1. VRhTe (space group F-43m, no. 216): PBEsol+SOC density of states N(E) averaged over approximately EF ± 0.2 eV 1.342 states/eV per atom, highest spin moment of any atom 1.914 μ_B, max. abs. orbital moment on a single atom 0.022 μ_B
2. CaAlGe (space group P-6m2, no. 187): DFT (PBEsol) density of states N(E) averaged over approximately EF ± 0.2 eV 0.346 states/eV per atom, average vF 6.796 10⁵ m/s
3. Ba3Co (space group Cmmm): DFT (PBEsol) density of states N(E) averaged over approximately EF ± 0.2 eV 0.991 states/eV per atom, average vF 2.559 10⁵ m/s
4. isoferroplatinum (FePt3), +1.6% strain applied along the [111] axis: r2SCAN meta-GGA (remark: not the ground state) density of states N(E) averaged over approximately EF ± 0.2 eV 0.758 states/eV per atom, average vF 4.145 10⁵ m/s, spin polarisation of the electronic states near the Fermi level -26.10 %, highest spin moment of any atom 3.517 μ_B, E_strained − E_unstrained 3.315 meV per atom, σ (uniaxial, tension positive) 4.537 GPa; vs measured: unstrained FePt3 (Cu3Au type, Pm-3m): ordered moment 3.3 μB (for Fe, atomically ordered, neutron diffraction)
5. SbAlPAs (space group R3m): r2SCAN-L density of states N(E) averaged over approximately EF ± 0.2 eV 0.338 states/eV per atom, average vF 9.281 10⁵ m/s
6. La2Fe2CoPtB4 (space group C222, no. 21), +0.75% strain applied along the [001] axis: HSE06 hybrid DFT density of states N(E) averaged over approximately EF ± 0.2 eV 0.271 states/eV per atom, E_strained − E_unstrained 0.801 meV per atom, σ (uniaxial, tension positive) 2.396 GPa
7. WBO4 (space group I-4): r2SCAN-L density of states N(E) averaged over approximately EF ± 0.2 eV 0.706 states/eV per atom
8. D022-TiNi3: HSE06 hybrid DFT density of states N(E) averaged over approximately EF ± 0.2 eV 0.361 states/eV per atom, average vF 5.114 10⁵ m/s
9. TiNi4Al5 (space group P4/mmm, no. 123), -1% isotropic strain within the (001) plane: TM density of states N(E) averaged over approximately EF ± 0.2 eV 0.504 states/eV per atom
10. BaLaFe2O6 (space group P4/mmm, no. 123): DFT (PBEsol) density of states N(E) averaged over approximately EF ± 0.2 eV 0.352 states/eV per atom, spin polarisation of the electronic states near the Fermi level -45.15 %, highest spin moment of any atom 2.827 μ_B
11. Au4Ga3Bi3 (space group P3m1, no. 156), ε_biax = +1% in the (0001) plane, all other strains zero: MS-PBEl density of states N(E) averaged over approximately EF ± 0.2 eV 0.402 states/eV per atom
12. Mg2RuPdZn (space group Imm2, no. 44): vdW-DF2 density of states N(E) averaged over approximately EF ± 0.2 eV 0.304 states/eV per atom
13. Ca2NbO4 (space group I4/mmm, no. 139): HSE06 hybrid DFT density of states N(E) averaged over approximately EF ± 0.2 eV 0.357 states/eV per atom
14. NbCu2 (space group Immm, no. 71): HSE06 hybrid DFT density of states N(E) averaged over approximately EF ± 0.2 eV 0.298 states/eV per atom, average vF 5.297 10⁵ m/s
15. Au4Zn2Al (space group I4/mmm, no. 139), +1.6% isotropic strain within the (001) plane: r2SCAN meta-GGA density of states N(E) averaged over approximately EF ± 0.2 eV 0.281 states/eV per atom, ⟨σ∥⟩ (tension positive) 0.926 GPa
16. MoCo3B2 (space group P6/mmm), on the lattice of NbCo3B2: TASK (remark: doubtful) density of states N(E) averaged over approximately EF ± 0.2 eV 0.668 states/eV per atom
17. PuZn2 (space group Fd-3m, no. 227): DFT-LDA density of states N(E) averaged over approximately EF ± 0.2 eV 1.780 states/eV per atom, spin polarisation of the electronic states near the Fermi level 75.77 %, polycrystalline shear modulus in the Voigt-Reuss-Hill approximation 33.41 GPa, aggregate Young's modulus Y (VRH) 89.35 GPa, elastic tensor component C11 169.1 GPa, elastic tensor component C12 52.64 GPa
18. SrMg2Ag2 (space group I4/mmm), on the lattice of SrMg2Zn2: HSE06 hybrid DFT density of states N(E) averaged over approximately EF ± 0.2 eV 0.498 states/eV per atom
19. MgTiRh4Zn2 (space group P4/mmm, no. 123), +1.2% shear, axes [100] and [001]: r2SCAN meta-GGA density of states N(E) averaged over approximately EF ± 0.2 eV 0.354 states/eV per atom, E_strained − E_unstrained 0.622 meV per atom, shear stress component 1.187 GPa
20. ordered Sb2S0.5Se2.5 (space group C2/m, no. 12), ε_biax = -3.6% in the (001) plane, all other strains zero: r2SCAN meta-GGA density of states N(E) averaged over approximately EF ± 0.2 eV 0.134 states/eV per atom, E_strained − E_unstrained 18.84 meV per atom, ⟨σ∥⟩ (tension positive) -3.119 GPa
21. CePt2Al3 (space group P6/mmm, no. 191), at the lattice parameters of CeNi2Al3: HSE06 hybrid DFT density of states N(E) averaged over approximately EF ± 0.2 eV 0.421 states/eV per atom
22. TaTiCu (space group P4/nmm, no. 129), at the lattice parameters of HfTiCu: r2SCAN meta-GGA density of states N(E) averaged over approximately EF ± 0.2 eV 1.160 states/eV per atom
23. Zr4Pt2NiPd (space group Pm), +1.6% biaxial strain in the (001) plane: r2SCAN-L density of states N(E) averaged over approximately EF ± 0.2 eV 0.784 states/eV per atom
24. Ba2AgCd4Al3 (space group P-4m2, no. 115): HSEsol density of states N(E) averaged over approximately EF ± 0.2 eV 0.385 states/eV per atom